formula	space group	system	theory	remark	result
Cu-Al compound Cu3Al	Pmmn	unsupported nanowire of diameter 0.98 nm with its axis along [001], made, with a the shorter of a and b, 28 atoms per period, composition Al7Cu21, 300 K, current flowing along the wire	RPBE on rescaled r2SCAN geometries	not checked against measurements; very sensitive to the Fermi level	ballistic conductance G with a rigid -0.2 eV shift of the Fermi level 6.41 G₀; ballistic conductance G with a rigid -0.1 eV shift of the Fermi level 7.94 G₀; ballistic conductance G with a rigid +0.1 eV shift of the Fermi level 6.27 G₀; ballistic conductance G with a rigid +0.2 eV shift of the Fermi level 6.50 G₀
adsorbate-free Ir(111)	-	C atom (bonded to H, 2 C and Ir; one of 5 alike) of intact adsorbed (1,3-cyclohexadiene)(methylcyclopentadienyl)iridium, surface coverage 0.98 nm⁻²	RPBE ΔSCF on r2SCAN+rVV10 geometries	not checked against measurements; partly dissociated, with a bond stretched by over 18%	core-level C 1s binding-energy shift (relative to C bonded to H, 2 C and Ir in gaseous Ir(MeCp)(chd), a mean over 5 such atoms, after adding the adsorbate-free surface's work function) -0.41 eV
hydroxylated (0001) surface of α-Al2O3, with terminal and bridging OH at 5.1 and 5.1 nm⁻² respectively	-	etch step *Al + *OH + HCl(g) + H2O(g) → *Al-Cl + H2O(g) + H2O(g) (HCl turning OH into H2O, with H2O as the proton's relay), lateral cell size: 1.37 nm²	r2SCAN+rVV10	the saddle covers only a later part of the step; charges from the smooth valence density	transition-state Bader charge q of the reacting aluminum atom 2.48 e; transition-state Bader charge q of the reacting chlorine atom -0.77 e
amorphous In-Zn-O with In:Zn = 5:1	-	O atom (bonded to 4 In at 2.15 to 2.24 Å), defect-free, melt-quenched sample 4	r2SCAN meta-GGA	such values missed their lab check; a learned potential made the glass	C_Q(¹⁷O) 1.26 MHz; electric-field-gradient (EFG) asymmetry η 0.74